r2SCAN+SOC run on sulvanite-type Cu3TaSe4 [P-43m] finished: intrinsic Seebeck coefficient at 900 K with DOS scattering = 310 μV K⁻¹
r2SCAN run on Li4FeN2 [P-1], at 300 K finished: κ_L along a = 3.8 W m⁻¹ K⁻¹, κ_ph ∥ b = 3.2 W m⁻¹ K⁻¹, lattice thermal conductivity along [001] = 4.2 W m⁻¹ K⁻¹
r2SCAN+U and HSE06 run on Ca3Cr2O8 [C2] (remark: signs depend on the cell's orientation) finished: piezoelectric polarisation per unit strain, e14 = 0.00 C/m², piezoelectric polarisation per unit strain, e16 = 0.74 C/m², piezoelectric polarisation per unit strain, e21 = 0.86 C/m², piezoelectric polarisation per unit strain, e22 = -0.53 C/m², piezoelectric polarisation per unit strain, e23 = -0.10 C/m², piezoelectric polarisation per unit strain, e25 = 0.24 C/m²
HSE06+SOC run on ordered Hg0.5Cd0.5Te [Pmn21] finished: intrinsic electrical conductivity in the c direction divided by the relaxation time at 300 K = 0.00013 ×10¹⁸ per Ω m s, intrinsic electrical conductivity in the c direction divided by the relaxation time at 600 K = 0.032 ×10¹⁸ per Ω m s, intrinsic electrical conductivity in the c direction divided by the relaxation time at 900 K = 0.24 ×10¹⁸ per Ω m s
r2SCAN run on MnGa2SeS3 [P1], at 600 K finished: phonon frequency below which 50% of the heat is carried for a grain size of 100 nm = 51 1/cm, phonon frequency below which 90% of the heat is carried for a grain size of 100 nm = 90 1/cm
r2SCAN and r2SCAN+rVV10 run on Cu2InGaTe4 [I-4] finished: ε(0) = 13.6
r2SCAN+SOC run on CdZn3O4 [P3m1], electrons (remark: The undoped crystal's own electrons and holes change the coefficient by 10 μV/K or more up to 10¹⁸ per cm³ at 900 K, and the second set's often at heavier doping and lower temperature too. Those values hang on the gap, and on giving electrons and holes the same relaxation time. r2SCAN usually makes a gap too narrow. HSE06 gives these bands a gap of 1.70 eV) finished: (S²σ/τ)_max at T = 300 K = 1.5 ×10¹⁰ W/(m K² s), (S²σ/τ)_max at T = 600 K = 4.1 ×10¹⁰ W/(m K² s), (S²σ/τ)_max at T = 900 K = 7.5 ×10¹⁰ W/(m K² s)
r2SCAN run on CsTe2O6 [R-3m], at 600 K finished: size of cubic forces relative to harmonic forces in per cent for classical thermal motion = 22, 100 × τ_4ph⁻¹/τ_total⁻¹ for heat-carrying modes = 20, percentage of κ_lat carried by phonon coherences = 36
r2SCAN run on MgMnCr4Se8 [F-43m] finished: F_vib(50 K) = 34 meV/atom, F_vib(100 K) = 30 meV/atom, F_vib(200 K) = 13 meV/atom, F_vib(298 K) = -14 meV/atom, F_vib(600 K) = -142 meV/atom, F_vib(1000 K) = -370 meV/atom
r2SCAN+rVV10 run on Rb6OBr4 [R-3c], at 300 K finished: κ_L along a = 0.33 W m⁻¹ K⁻¹, κ_ph ∥ b = 0.33 W m⁻¹ K⁻¹, lattice thermal conductivity along [001] = 0.54 W m⁻¹ K⁻¹
r2SCAN+rVV10 run on KNdS2 [R-3m], at 600 K finished: median heat-carrier speed in the least thermally conductive direction = 1.6 km s⁻¹, median lifetime of heat-carrying phonons along the direction of lowest thermal conductivity = 11 ps
r2SCAN+rVV10 run on GeSiSe3 [P-31m] finished: F_vib(50 K) = 32 meV/atom, F_vib(100 K) = 27 meV/atom, F_vib(200 K) = 5 meV/atom, F_vib(298 K) = -27 meV/atom, F_vib(600 K) = -168 meV/atom, F_vib(1000 K) = -413 meV/atom